Crystal & Space group & Method & Result \\
\hline
divanadium nitride & I4$_{1}$/amd & LDA (VWN) & N(E) within ~0.2 eV of E$_{F}$ 0.857 states/eV per atom \\
GaAl$_{2}$B$_{3}$N$_{6}$ & P3m1 & LAK & N(E) within ~0.4 eV of E$_{F}$ 0.036 states/eV per atom \\